Computed values

Sn2SiGe in P-4m2 / PBE+D3 (remark: doubtful: it includes the strain energy of another functional's geometry) / alloy formation enthalpy from the P-4m2 parent compounds SiGe3 and Sn3Si: 30.26 meV per atom
SnSiGe2 in I212121 / PBE+D3 (remark: doubtful: it includes the strain energy of another functional's geometry) / alloy formation enthalpy from the P-4m2 parent compounds SiGe3 and Sn3Si: 27.68 meV per atom